DFT results

Formula; Space group; Case; Theory; Remark; Reciprocal of the direction-averaged inverse hole effective mass [m₀]
Pb₂ZrTiO₆; P4/mmm; -; GGA-PBE; -; 0.458
H₂SO₃; P1; using the H₂SeO₃ cell parameters; rev-vdW-DF2; doubtful; 4.095